Computed values

PbPt3S4 [Pmmm] / r2SCAN / density of states within about 0.2 eV of the Fermi level 0.388 states/eV per atom